First-principles data

With DFT-r2SCAN, we obtain for iron lead oxide (Fe<sub>2</sub>PbO<sub>4</sub>) [Fd-3m] (remark: not the ground state) a volume per atom of 13.0 Å³/atom.
Calculations on CaIn2As2 [R-3m] with WC yield a heat of formation of -0.63 eV atom⁻¹.